Crystal, Case, Method, Breaking Sc-N bond distance at the TS [Å], "Imaginary frequency of the transition state (magnitude, rigid slab) [cm⁻¹]", q_Bader(ads) at the TS [e], Change in forward activation energy on including zero-point energy [eV]
the reaction Sc(CH3NC(CH3)NCH2)(Me-amd)* → Sc(Me-amd)* + CH3NC(CH3)NCH2* on Al/Sc-terminated Al3Sc(111), "Me-amd: N,N'-dimethylacetamidinate", rev-vdW-DF2, 3.19, 33, -0.90, -0.01